DFT results

Compound & System & Method & Remark & Energy cost of releasing the etch product from the surface into the gas phase [eV] \\
\hline
fluorinated β-phase Ga2O3(010) with 11.6 F per square nanometre & reaction Ga(NMe2)* + 2 F* → Ga vacancy + GaF2(NMe2)(g) at a top Ga atom (originally bonded to 3 F and 2 O), cell area 1.37 nm² & r²SCAN+rVV10 & not checked against measurements; the surface is metastable, as it has a lower form & 5.68 \\
LaF3(0001) & reaction La(CH3CN)* + 3 F* → La vacancy + LaF3(CH3CN)(g) at a top La atom (originally bonded to 9 F), 1.33 nm² cell & HSE06-D3(BJ)//r²SCAN+rVV10 & not checked against measurements & 5.63 \\
amorphous Al2O3 surface with an F coverage of 7.2 nm⁻² & reaction Al(PMe3)2* + 3 F* → Al vacancy + AlF3(PMe3)2(g) at a top Al atom (originally bonded to 2 O and 2 F), cell area 1.11 nm² & r²SCAN+rVV10 & not checked against measurements; a state may be metastable; crowded by its periodic images; one patch of a glass that a learned potential made; the surface is metastable, as it has a lower form & 2.89 \\
Cu(111) carrying one adatom & reaction Cu(Me2amd)* → Cu(Me2amd)(g) (Me2amd = N,N'-dimethylacetamidinate) at the added Cu atom (originally bonded to 3 Cu), cell area 1.37 nm² & r²SCAN+rVV10 & not checked against measurements & 3.60 \\
ZnF2(110) slab & reaction Zn(NH3)* + 2 F* → Zn vacancy + ZnF2(NH3)(g) at a top Zn atom (originally bonded to 5 F), cell area 1.65 nm² & HSE06-D3(BJ)//r²SCAN+rVV10 & not checked against measurements & 4.18 \\
clean In2O3(111) surface of the bixbyite phase & reaction InCl3(py)2* + 3 H* (on O) → In vacancy holding 3 H + InCl3(py)2(g) (py = pyridine) at a top In atom (originally bonded to 5 O), cell area 1.78 nm² & HSE06-D3(BJ)//r²SCAN+rVV10 & not checked against measurements; a state may be metastable & 3.05 \\
amorphous HfO2 surface with an F coverage of 6.7 nm⁻² & reaction HfBr2* + 2 F* → Hf vacancy + HfF2Br2(g) at a top Hf atom (originally bonded to 5 F and 1 O), cell area 1.19 nm² & r²SCAN+rVV10 & not checked against measurements; a state may be metastable; one patch of a glass that a learned potential made; the surface is metastable, as it has a lower form & 4.24 \\
(-111)-oriented β-ZrF4 surface & reaction Zr(CH3)* + 3 F* → Zr vacancy + ZrF3(CH3)(g) at a top Zr atom (originally bonded to 6 F), cell area 1.80 nm² & HSE06-D3(BJ)//r²SCAN+rVV10 & not checked against measurements & 2.30 \\
CdF2(111) slab & reaction Cd(hfac)* + F* → Cd vacancy + CdF(hfac)(g) at a top Cd atom (originally bonded to 7 F), cell area 1.50 nm² & rev-vdW-DF2//r²SCAN+rVV10 & not checked against measurements & 3.36 \\
fluorine-passivated wurtzite ZnO(10-10) with 11.9 fluorine atoms per nm² & reaction Zn(tfac)* + F* → Zn vacancy + ZnF(tfac)(g) (tfac = trifluoroacetylacetonate) at a top Zn atom (originally bonded to 4 F and 1 O), cell area 1.34 nm² & rev-vdW-DF2//r²SCAN+rVV10 & not checked against measurements; the surface is metastable, as it has a lower form & 2.05 \\
CuCl(110) slab & reaction Cu(CNCH3)* + Cl* → Cu vacancy + CuCl(CNCH3)(g) at a top Cu atom (originally bonded to 3 Cl), cell area 1.60 nm² & r²SCAN+rVV10 & not checked against measurements; the whole slab distorted, so it may not be the real surface & 1.99 \\
amorphous GaF3 & reaction Ga(hfac)* + 2 F* → Ga vacancy + GaF2(hfac)(g) at a top Ga atom (originally bonded to 5 F), 1.39 nm² cell & RPBE//r²SCAN+rVV10 & not checked against measurements; one site of one small amorphous model & 1.16 \\
CoCl2(10-14) plus one CoCl2 unit & reaction Co(py)* + 2 Cl* → CoCl2(py)(g) (py = pyridine) at the added Co atom (originally bonded to 4 Cl), cell area 1.49 nm² & ωB97M-V//r²SCAN+rVV10 & not checked against measurements & 2.20 \\
amorphous AlF3 & reaction Al(CH3)3* → Al vacancy + Al(CH3)3(g) at a top Al atom (originally bonded to 5 F), 1.39 nm² cell & RPBE//r²SCAN+rVV10 & not checked against measurements; a state may be metastable; one site of one small amorphous model & 0.11 \\
bare rutile TiO2(110) & reaction Ti(HCOO)4* + 4 H* (on O) → Ti vacancy holding 4 H + Ti(HCOO)4(g) at a top Ti atom (originally bonded to 5 O), 1.15 nm² cell & RPBE//r²SCAN+rVV10 & not checked against measurements; a state may be metastable; sensitive to the slab's thickness & 0.73 \\
glassy HfF4 & reaction Hf(Me2amd)* + 3 F* → Hf vacancy + HfF3(Me2amd)(g) (Me2amd = N,N'-dimethylacetamidinate) at a top Hf atom (originally bonded to 6 F), cell area 1.39 nm² & ωB97M-V//r²SCAN+rVV10 & not checked against measurements; one site of one small amorphous model & 3.79 \\